Compound & Space group & Theory & Result \\
\hline
EuTiF6 & Fm-3m & r2SCAN meta-GGA & nearest neighbours (Ti–F) 1.89 Å; nearest neighbours (Eu–F) 2.36 Å \\
rhombohedral Al$_2$Ag$_4$Mg & R-3m & r2SCAN meta-GGA & nearest neighbours (Ag–Al) 2.62 Å; nearest neighbours (Mg–Ag) 2.76 Å \\
tetragonal TlMgAcH & P4/nmm & r2SCAN meta-GGA & nearest neighbours (Ac–H) 2.62 Å; nearest neighbours (Mg–Tl) 2.95 Å \\
cubic U$_3$SrRb$_4$O$_{12}$ & Im-3m & r2SCAN meta-GGA & nearest neighbours (U–O) 1.93 Å; nearest neighbours (Sr–O) 2.46 Å; nearest neighbours (Rb–O) 3.10 Å \\
rhombohedral NbHgCs$_2$Br$_6$ & R-3m & r²SCAN+rVV10 & nearest neighbours (Nb–Br) 2.58 Å; nearest neighbours (Hg–Br) 3.57 Å; nearest neighbours (Cs–Br) 3.74 Å \\
hexagonal NaRbTeO$_4$ & P6$_3$ & r2SCAN meta-GGA & nearest neighbours (Te–O) 1.81 Å; nearest neighbours (Na–O) 2.17 Å; nearest neighbours (Rb–O) 2.98 Å \\
Mn3Pd12Sb & P4/mmm & r2SCAN meta-GGA & nearest neighbours (Mn–Pd) 2.75 Å; nearest neighbours (Pd–Pd) 2.75 Å; nearest neighbours (Pd–Sb) 2.79 Å \\
RuIn4 & Im-3m & r2SCAN meta-GGA & nearest neighbours (Ru–In) 2.69 Å \\
Sr2AmSbO6 & P21/c & r2SCAN meta-GGA & nearest neighbours (Sb–O) 2.00 Å; nearest neighbours (Am–O) 2.31 Å; nearest neighbours (Sr–O) 2.53 Å \\
monoclinic Pt$_2$RhBa$_8$ & C2/m & r²SCAN+rVV10 & nearest neighbours (Ba–Rh) 2.94 Å; nearest neighbours (Ba–Pt) 2.98 Å \\
monoclinic ZnAu$_2$PdBa$_8$ & P2/m & r2SCAN meta-GGA & nearest neighbours (Ba–Pd) 3.17 Å; nearest neighbours (Ba–Au) 3.29 Å; nearest neighbours (Ba–Zn) 3.38 Å \\
monoclinic PdNi$_3$Zr$_2$HfAs$_4$ & Pm & r2SCAN meta-GGA & nearest neighbours (Ni–As) 2.35 Å; nearest neighbours (Pd–As) 2.52 Å; nearest neighbours (Zr–As) 2.62 Å; nearest neighbours (Hf–As) 2.77 Å \\
monoclinic Sn$_3$Ga$_2$Br$_8$ & C2/m & r²SCAN+rVV10 & nearest neighbours (Sn–Br) 2.79 Å; nearest neighbours (Ga–Br) 2.86 Å \\
triclinic C$_{16}$H$_{24}$Cl$_2$N$_2$O$_4$ & P-1 & r²SCAN+rVV10 & nearest neighbours (H–N) 1.04 Å; nearest neighbours (C–H) 1.09 Å; nearest neighbours (C–O) 1.24 Å; nearest neighbours (C–C) 1.39 Å; nearest neighbours (C–Cl) 1.75 Å \\
trigonal GaFe$_2$Ba$_3$O$_9$ & P-3m1 & r²SCAN+U & nearest neighbours (Fe–O) 1.93 Å; nearest neighbours (Ga–O) 2.02 Å; nearest neighbours (Ba–O) 2.79 Å \\
rhombohedral Tc$_3$InO$_{12}$ & R3c & r2SCAN meta-GGA & nearest neighbours (Tc–O) 1.67 Å; nearest neighbours (In–O) 2.12 Å \\
orthorhombic Au$_9$Ni$_4$Zr$_{11}$ & Cmmm & r2SCAN meta-GGA & nearest neighbours (Zr–Ni) 2.64 Å; nearest neighbours (Ni–Au) 2.75 Å; nearest neighbours (Zr–Au) 2.85 Å \\
hexagonal Zr$_4$BiN$_2$S & P-6m2 & r2SCAN meta-GGA & nearest neighbours (Zr–N) 2.30 Å; nearest neighbours (Zr–S) 2.69 Å; nearest neighbours (Bi–Zr) 3.05 Å \\
monoclinic Np$_3$Cs$_4$Si$_4$O$_{17}$ & C2/m & r2SCAN meta-GGA & nearest neighbours (Si–O) 1.62 Å; nearest neighbours (Np–O) 2.01 Å; nearest neighbours (Cs–O) 2.99 Å \\
orthorhombic Sn$_2$InRh & Cmcm & r2SCAN meta-GGA & nearest neighbours (Rh–In) 2.78 Å; nearest neighbours (Rh–Sn) 2.79 Å \\
rhombohedral CoV$_3$Ti$_2$ & R-3m & r2SCAN meta-GGA & nearest neighbours (V–Co) 2.44 Å; nearest neighbours (Ti–V) 2.85 Å \\
monoclinic NbFeLi$_4$O$_6$ & C2 & r²SCAN+U & nearest neighbours (Nb–O) 1.99 Å; nearest neighbours (Fe–O) 2.02 Å; nearest neighbours (Li–O) 2.07 Å \\
Na₂CaPbF₈ & Pmmm & r2SCAN meta-GGA & nearest neighbours (Pb–F) 2.12 Å; nearest neighbours (Na–F) 2.27 Å; nearest neighbours (Ca–F) 2.31 Å \\
orthorhombic GaNi$_2$Sc$_2$ & Immm & r2SCAN meta-GGA & nearest neighbours (Ni–Ni) 2.36 Å; nearest neighbours (Ni–Ga) 2.46 Å; nearest neighbours (Sc–Ni) 2.63 Å \\